Simulation summary

With RPBE, we obtain for Ga2InP3 [P3m1, No. 156] a volume of 23.3 Å³/atom.

Calculations on TmCoAs [P63/mmc] with DFT (PBE) yield a volume of 17.7 Å³/atom.

With PW91, we obtain for GaP2Sc [P3m1, No. 156] a volume of 23.7 Å³/atom.

Calculations on Cd5HgSe3Te3 [Cm, No. 8] (+1% uniaxial strain along [100]) with DFT (r2SCAN) yield a volume of 32.2 Å³/atom.